Compound & Space group & Case & Theory & Remark & Result \\
\hline
LiIn$_{2}$Sn & Fm$\bar{3}$m, No. 225 & - & DFT (PBEsol) & - & calculated bandgap 0.00 eV \\
PAsO$_{4}$ & Pnma, No. 62 & (100) in-plane biaxial strain of -3%, no out-of-plane cell relaxation & DFT (LDA) & - & effective mass of electrons 1.17 mₑ \\
BaSrHf2O6 (barium strontium hafnium oxide) & I-42m & - & HSE06@PBE & - & calculated bandgap 5.73 eV \\
YBiAl$_{2}$O$_{6}$ & P$\bar{3}$m1, No. 164 & - & MACE-MPA-0 (machine-learned potential) & - & Voigt–Reuss–Hill shear modulus 65.56 GPa; polycrystalline Young's modulus (Hill) 173.8 GPa; C11 207.8 GPa; C12 130.8 GPa; C13 139.0 GPa; C33 275.1 GPa \\
RuCo$_{2}$NiSi$_{8}$ & P2/m, No. 10 & ε$_{biax}$ = +0.5% in the (001) plane & DFT (PBEsol) & - & strain energy 0.500 meV atom⁻¹; ⟨σ$_{∥}$⟩ (tension positive) 1.398 GPa \\
NaLaTi$_{2}$O$_{6}$ & I$\bar{4}$2m, No. 121 & ε$_{biax}$ = +2.4% in the (001) plane & hybrid DFT (HSE06) & - & calculated smallest direct gap 3.429 eV \\
ordered In$_{0.5}$Ga$_{0.5}$ & Pm$\bar{3}$m, No. 221 & - & SCAN & - & electronic DOS in a window of about ±0.2 eV centered on the Fermi energy 0.412 states/eV per atom; average v$_{F}$ 15.02 10⁵ m/s \\
TiGa8 & I4/mmm & - & PET-OMAD-S (machine-learned potential) & - & formation energy from the elements -0.07 eV atom⁻¹ \\
LiInPb$_{2}$O$_{6}$ & Pmm2, No. 25 & - & DFT (r2SCAN) & doubtful: the gap is so narrow that the bands may be crossed or inverted & calculated bandgap 0.11 eV \\
NiCu & C2/m & - & DFT (PBE) & - & shortest Cu–neighbor distance in the first coordination shell 2.489 Å; d$_{max}$ from Cu to its first coordination shell 2.551 Å \\
ordered MoS$_{1.5}$Te$_{0.5}$ & Ima2, No. 46 & - & DFT (PBE) & - & crystal density 5.685 g cm⁻³; ⟨d$_{NN}$⟩ 2.423 Å; length of lattice vector a 6.553 Å; cell parameter along the b axis 10.18 Å; cell length c 7.279 Å; mean distance d$_{avg}$ of the 6 nearest atoms from the Mo site 2.536 Å \\
ZrSiTe & P4/nmm, No. 129 & ε$_{biax}$ = +1% in the (100) plane & DFT (LDA) & - & lowest zone-center optical phonon frequency (negative if imaginary) 84.72 1/cm \\